With DFT (r2SCAN), we obtain for a V_O+2H complex in a-InGaZnO (In:Ga:Zn = 1:1:2) (mean over sites) (remark: a learned potential made the glass; not checked against measurements) a reaction energy per H of filling the vacancy from H2 gas (negative if favourable) (charge +2 when empty and 0 when filled, Fermi level at the conduction band minimum) of 0.09 eV.
With hybrid DFT (HSE06), we obtain for a single H substituting for one O in amorphous In–Si oxide of composition In:Si = 14:1 (mean over sites) (remark: a learned potential made the glass; not checked against measurements) a reaction energy per H of filling the vacancy from H2 gas (negative if favourable) (charge +2 when empty and +1 when filled, Fermi level at the conduction band minimum) of 0.15 eV.